{"formula": "cleavage of the In–N bond by H3PO4 in water for the In(OH)2(H2O)-NHIn(OH)2(H2O) cluster model of InN", "case": "microsolvated by 3 extra waters, 1 mol/L etchant, metal binds the entering ligand first", "xc": "PBE0-D3(BJ)/SMD//B3LYP-D4", "remark": "this method missed its lab check; the change with temperature is unreliable; the metal has fewer neighbors than in many solids, so may react far more easily than its film; the metal may hold too few waters; ωB97M-V's barriers on metals are below measured ones; forms with a further bridge, which can be much lower, were left out", "log10 of the pseudo-first-order Eyring rate constant per bond in s⁻¹ at 80 °C and 1 mol/L etchant": 2.0, "log10 of the pseudo-first-order Eyring rate constant per bond in s⁻¹ at 160 °C and 1 mol/L etchant": 4.0}
{"formula": "Si–H oxidation in Si(SiH3)3–H (Si cluster model) by H2SO5(aq)", "case": "3 additional explicit water molecules, 1 M preassociated etchant, single-step oxidation", "xc": "ωB97M-V/C-PCM//B3LYP-D4", "remark": "this method missed its lab check; the change with temperature is unreliable; B3LYP-D4 and ωB97M-V disagree, so the saddle may be misplaced; probably too high, as this functional overestimates saddles with a long O-O bond", "base-10 logarithm of the per-bond Eyring rate in s⁻¹ at 80 °C and a pre-associated etchant concentration of 1 mol L⁻¹": -10.5, "base-10 logarithm of the per-bond Eyring rate in s⁻¹ at 130 °C and a pre-associated etchant concentration of 1 mol L⁻¹": -8.6}
{"formula": "wet-etch step in which aqueous HF2⁻ breaks the Si-O bond of SiF2-O in a SiF2O(SiH2O) ring model of strained SiO2", "case": "3 extra explicit H2O, [etchant] = 1 M, associative pathway", "xc": "ωB97M-V/C-PCM//B3LYP-D4", "remark": "this method missed its lab check; the change with temperature is unreliable", "log10 of the pseudo-first-order Eyring rate constant per bond in s⁻¹ at 80 °C and 1 mol/L etchant": 6.3}
{"formula": "oxidative attack of HO2⁻ on the Si–Si bond of the SiH2(OH)–SiF3 cluster model of Si in water", "case": "1 M etchant, +3 explicit H2O, multi-step oxidation", "xc": "ωB97M-V/C-PCM//B3LYP-D4", "remark": "this method missed its lab check; the change with temperature is unreliable", "log10 of the pseudo-first-order Eyring rate constant per bond in s⁻¹ at 80 °C and 1 mol/L etchant": 7.1}
{"formula": "aqueous cleavage of the Ge-O bond of GeH3-OH by H2O2 (keeping its O-O bond)", "case": "3 extra explicit H2O, [etchant] = 1 M, associative pathway", "xc": "DLPNO-CCSD(T)/CBS//B3LYP-D4 plus ωB97M-V/SMD solvation", "remark": "this method missed its lab check; the change with temperature is unreliable", "log10 of the pseudo-first-order Eyring rate constant per bond in s⁻¹ at 80 °C and 1 mol/L etchant": -5.0}
{"formula": "water attack on cluster-modeled SiO2 (Si(OSiH3)F2-OSiH3) with Si-O bond rupture in aqueous solution", "case": "microsolvated by 3 additional waters, in pure water, associative channel", "xc": "r2SCAN-D4/SMD//B3LYP-D4", "remark": "this method missed its lab check; the change with temperature is unreliable", "log10 of the reaction rate per bond in 1/s from the Eyring equation for pure water at 80 °C": 5.3, "log10 of the reaction rate per bond in 1/s from the Eyring equation for pure water at 160 °C": 5.2}
{"formula": "the aqueous cleavage of the Ge-H bond of Ge(GeH3)2(OH)-H (a cluster model of germanium) by F⁻", "case": "3 further explicit waters, etchant at 1 mol/L, direct path with no adduct", "xc": "r2SCAN-D4/SMD//B3LYP-D4", "remark": "this method missed its lab check; the change with temperature is unreliable; rough, as its top isn't a saddle; ωB97M-V's barriers for Ge and SiGe are far above those from measured etch rates", "log10 of the pseudo-first-order Eyring rate constant per bond in s⁻¹ at 80 °C and 1 mol/L etchant": -8.9}
{"formula": "HF2⁻-mediated Mo–O bond scission in the MoO3 model cluster MoO2(OH)-OMoO2OH in water", "case": "microsolvated by 3 extra waters, 1 mol/L etchant, metal binds the entering ligand first", "xc": "r2SCAN-D4/SMD//B3LYP-D4", "remark": "this method missed its lab check; the change with temperature is unreliable; rough, as its top isn't a saddle; the metal has fewer neighbors than in many solids, so may react far more easily than its film; the metal may hold too few waters; ωB97M-V's barriers on metals are below measured ones; forms with a further bridge, which can be much lower, were left out", "log10 of the pseudo-first-order Eyring rate constant per bond in s⁻¹ at 80 °C and 1 mol/L etchant": 8.2}
{"formula": "acid hydrolysis of the Si-O bond in Si(OH)3-OH by aqueous H3O⁺", "case": "3 extra explicit H2O, [etchant] = 1 M, associative pathway", "xc": "PBE0-D3(BJ)/SMD//B3LYP-D4", "remark": "this method missed its lab check; the change with temperature is unreliable; probably too high, as the hydronium must stay beside the bond", "log10 of the pseudo-first-order Eyring rate constant per bond in s⁻¹ at 80 °C and 1 mol/L etchant": 1.3, "log10 of the pseudo-first-order Eyring rate constant per bond in s⁻¹ at 160 °C and 1 mol/L etchant": 1.8}
{"formula": "the aqueous cleavage of the Si-N bond of Si(OH)2-NH in the ring Si(OH)2NH(SiH2NH)3 (a cluster model of silicon nitride) by H3PO4", "case": "3 further explicit waters, etchant at 1 mol/L, associative path", "xc": "PBE0-D3(BJ)/SMD//B3LYP-D4", "remark": "this method missed its lab check; the change with temperature is unreliable; ωB97M-V's Si-N barriers are far below those from measured etch rates", "log10 of the pseudo-first-order Eyring rate constant per bond in s⁻¹ at 80 °C and 1 mol/L etchant": 5.5, "log10 of the pseudo-first-order Eyring rate constant per bond in s⁻¹ at 160 °C and 1 mol/L etchant": 4.8}
{"formula": "aqueous-phase HF2⁻-induced scission of the phosphorus–oxygen bond in PO(OH)2-OSi(OH)3 (a cluster representing phosphorus-doped silica glass)", "case": "3 extra explicit H2O, [etchant] = 1 M, associative pathway", "xc": "PBE0-D3(BJ)/SMD//B3LYP-D4", "remark": "this method missed its lab check; the change with temperature is unreliable", "log10 of the pseudo-first-order Eyring rate constant per bond in s⁻¹ at 80 °C and 1 mol/L etchant": -4.1}
{"formula": "Si–N bond cleavage by aqueous H2PO4⁻ in the silicon nitride cluster model SiF3-N(SiH3)2", "case": "3 extra explicit H2O, [etchant] = 1 M, associative pathway", "xc": "r2SCAN-D4/SMD//B3LYP-D4", "remark": "this method missed its lab check; the change with temperature is unreliable; another path, with a much lower barrier, may be taken instead; ωB97M-V's Si-N barriers are far below those from measured etch rates", "log10 of the pseudo-first-order Eyring rate constant per bond in s⁻¹ at 80 °C and 1 mol/L etchant": 6.1, "log10 of the pseudo-first-order Eyring rate constant per bond in s⁻¹ at 160 °C and 1 mol/L etchant": 5.5}
{"formula": "aqueous cleavage of the Si-Si bond of SiH2(OH)-SiH2BH3⁻ (a cluster model of boron-doped silicon) by water", "case": "extra explicit H2O: 3, medium: pure water, mechanism: direct with no adduct", "xc": "LC-ωPBE-D3(BJ)/SMD//B3LYP-D4", "remark": "this method missed its lab check; the change with temperature is unreliable", "log10 of the reaction rate per bond in 1/s from the Eyring equation for pure water at 80 °C": -16.6, "log10 of the reaction rate per bond in 1/s from the Eyring equation for pure water at 160 °C": -13.0}
{"formula": "the aqueous cleavage of the Si-C bond of Si(OH)3-CH2SiH3 (a cluster model of SiC or SiCO) by two HF", "case": "3 further explicit waters, etchant at 1 mol/L, its parts already together, associative path", "xc": "LC-ωPBE-D3(BJ)/SMD//B3LYP-D4", "remark": "this method missed its lab check; the change with temperature is unreliable", "base-10 logarithm of the per-bond Eyring rate in s⁻¹ at 80 °C and a pre-associated etchant concentration of 1 mol L⁻¹": -13.8}
{"formula": "aqueous oxidation of the Si-H bond of Si(SiH3)2F-H (a cluster model of silicon) by H2O2 with HF", "case": "3 additional explicit water molecules, 1 M preassociated etchant, single-step oxidation", "xc": "DLPNO-CCSD(T)/CBS//B3LYP-D4 plus ωB97M-V/SMD solvation", "remark": "this method missed its lab check; the change with temperature is unreliable", "base-10 logarithm of the per-bond Eyring rate in s⁻¹ at 80 °C and a pre-associated etchant concentration of 1 mol L⁻¹": -4.4}
{"formula": "OH⁻-mediated Al–O bond scission in the Al2O3 model cluster AlF2(H2O)-OAl(OH)2(H2O) in water", "case": "3 more waters included explicitly, 1 mol dm⁻³ etchant, proceeds by hydrolysis", "xc": "ωB97M-V/C-PCM//B3LYP-D4", "remark": "this method missed its lab check; the change with temperature is unreliable; the metal has fewer neighbors than in many solids, so may react far more easily than its film; the metal may hold too few waters; ωB97M-V's barriers on metals are below measured ones; forms with a further bridge, which can be much lower, were left out", "log10 of the pseudo-first-order Eyring rate constant per bond in s⁻¹ at 80 °C and 1 mol/L etchant": 11.5}
{"formula": "HF2⁻-induced rupture of the Si–C bond of Si(OH)2F-CH2SiH3 (a molecular model of SiC or SiCO) in aqueous media", "case": "3 extra explicit H2O, [etchant] = 1 M, associative pathway", "xc": "LC-ωPBE-D3(BJ)/SMD//B3LYP-D4", "remark": "this method missed its lab check; the change with temperature is unreliable", "log10 of the pseudo-first-order Eyring rate constant per bond in s⁻¹ at 80 °C and 1 mol/L etchant": -9.8}
{"formula": "H2PO4⁻-mediated Ge–O bond scission in the GeO2 model cluster Ge(OH)3-OGe(OH)3 in water", "case": "3 extra explicit H2O, [etchant] = 1 M, associative pathway", "xc": "PBE0-D3(BJ)/SMD//B3LYP-D4", "remark": "this method missed its lab check; the change with temperature is unreliable", "log10 of the pseudo-first-order Eyring rate constant per bond in s⁻¹ at 80 °C and 1 mol/L etchant": 6.3, "log10 of the pseudo-first-order Eyring rate constant per bond in s⁻¹ at 160 °C and 1 mol/L etchant": 6.5}
{"formula": "the aqueous cleavage of the Si-N bond of Si(CH3)3-NHSiH3 (a cluster model of SiCN) by HF2⁻", "case": "3 further explicit waters, etchant at 1 mol/L, associative path", "xc": "PBE0-D3(BJ)/SMD//B3LYP-D4", "remark": "this method missed its lab check; the change with temperature is unreliable; ωB97M-V's Si-N barriers are far below those from measured etch rates", "log10 of the pseudo-first-order Eyring rate constant per bond in s⁻¹ at 80 °C and 1 mol/L etchant": -1.1}
{"formula": "cleavage of the Ge–Ge bond in the Ge cluster model Ge(OH)3-GeH3 by aqueous HF2⁻", "case": "3 extra explicit H2O, [etchant] = 1 M, associative pathway", "xc": "PBE0-D3(BJ)/SMD//B3LYP-D4", "remark": "this method missed its lab check; the change with temperature is unreliable; ωB97M-V's barriers for Ge and SiGe are far above those from measured etch rates", "log10 of the pseudo-first-order Eyring rate constant per bond in s⁻¹ at 80 °C and 1 mol/L etchant": -8.8}
{"formula": "the aqueous cleavage of the Ge-Si bond of Ge(SiH3)3-SiH3 (a cluster model of SiGe) by F⁻", "case": "3 further explicit waters, etchant at 1 mol/L, direct path with no adduct", "xc": "r2SCAN-D4/SMD//B3LYP-D4", "remark": "this method missed its lab check; the change with temperature is unreliable; ωB97M-V's barriers for Ge and SiGe are far above those from measured etch rates", "log10 of the pseudo-first-order Eyring rate constant per bond in s⁻¹ at 80 °C and 1 mol/L etchant": -16.0}
{"formula": "the aqueous oxidation of the Ge-Ge bond of Ge(GeH3)2(OH)-GeH3 (a cluster model of germanium) by H2O2", "case": "3 further explicit waters, etchant at 1 mol/L, one-step oxidation", "xc": "r2SCAN-D4/SMD//B3LYP-D4", "remark": "this method missed its lab check; the change with temperature is unreliable; B3LYP-D4 and ωB97M-V disagree, so the saddle may be misplaced; ωB97M-V's barriers for Ge and SiGe are far above those from measured etch rates", "log10 of the pseudo-first-order Eyring rate constant per bond in s⁻¹ at 80 °C and 1 mol/L etchant": -2.0}
{"formula": "the aqueous oxidation of the Si-H bond of Si(OH)-H on an edge of a ten-atom cage cut from silicon and capped with H, as on a (100) face (a cluster model of silicon) by peracetic acid", "case": "3 further explicit waters, etchant at 1 mol/L, multistep oxidation", "xc": "LC-ωPBE-D3(BJ)/SMD//B3LYP-D4", "remark": "this method missed its lab check; the change with temperature is unreliable", "log10 of the pseudo-first-order Eyring rate constant per bond in s⁻¹ at 80 °C and 1 mol/L etchant": -5.2}
{"formula": "Si–N bond cleavage by aqueous NH2O⁻ in the silicon nitride cluster model Si(OH)3-NH2", "case": "3 extra explicit H2O, [etchant] = 1 M, associative pathway", "xc": "PBE0-D3(BJ)/SMD//B3LYP-D4", "remark": "this method missed its lab check; the change with temperature is unreliable; ωB97M-V's Si-N barriers are far below those from measured etch rates", "log10 of the pseudo-first-order Eyring rate constant per bond in s⁻¹ at 80 °C and 1 mol/L etchant": 6.2}